Simulation summary

formula	theory	remark	result
P-6m2 InSe(0001) on Pnma GeS(001)	r2SCAN+rVV10	-	work of interfacial separation 0.197 J/m²; shortest interfacial contact distance 3.30 Å; interfacial dipole energy 0.0114 eV
tetragonal TiH₂(101) on orthorhombic Bi₂TeO₆(110)	r2SCAN+rVV10	this method failed a lab check: work of separation	work of interfacial separation 2.20 J/m²
RuAl(110)/LaAlO₃(112̄0) interface	r2SCAN+rVV10	this method failed a lab check: a work of adhesion's change between two substrates	work of separation (WoS) 1.65 J/m²; adhesion energy Wad (capped at twice the metal's surface energy) 1.65 J/m²; angle of contact 113 degrees
trigonal Mg₃Sb₂(0001) on cubic Ge(111)	r2SCAN+rVV10	-	work of interfacial separation 1.22 J/m²; shortest interfacial contact distance 2.66 Å; interfacial dipole energy -0.999 eV
tetragonal Ga₂AsP(100) [zincblende (110)] on tetragonal SrZnF₄(001), fit 2	r2SCAN+rVV10	-	work of interfacial separation 0.775 J/m²; shortest interfacial contact distance 1.96 Å; interfacial dipole energy 0.223 eV
tetragonal InGaP₂(100) [zincblende (110)] on hexagonal InGaO₃(112̄0)	r2SCAN+rVV10	-	work of interfacial separation 1.16 J/m²; shortest interfacial contact distance 2.05 Å; interfacial dipole energy 0.773 eV
Pt(001)/BaO(001) interface	r2SCAN+rVV10	this method failed a lab check: a work of adhesion's change between two substrates	work of separation (WoS) 1.53 J/m²; adhesion energy Wad (capped at twice the metal's surface energy) 1.53 J/m²; angle of contact 113 degrees
Im-3m Nb(110) on Pm-3m PrHg(110)	r2SCAN+rVV10	-	work of interfacial separation 2.66 J/m²; shortest interfacial contact distance 2.96 Å; contact potential difference V_CPD 1.31 eV